Computed values

* Ta4Au (Fmmm): r²SCAN DOS at E<sub>F</sub> with SOC 0.89 per eV per atom
* Pd7AlP2Te2 (I4/mmm): r²SCAN mean Pd Bader volume 17.5 Å³, mean Al Bader volume 7.8 Å³, mean P Bader volume 16.6 Å³, mean Te Bader volume 25.9 Å³
* cubic SrTaO<sub>3</sub>: r²SCAN partial DOS of Sr 4d states at E<sub>F</sub> per eV and Sr atom 0.065, partial DOS of Ta 5d states at E<sub>F</sub> per eV and Ta atom 0.89, partial DOS of O 2p states at E<sub>F</sub> per eV and O atom 0.046
* Hf3Ni8Cu (R3m): r²SCAN minimum Ni–Ni interatomic distance 2.36 Å, first-neighbor distance r(Hf–Ni) 2.67 Å, first-neighbor distance r(Ni–Cu) 2.71 Å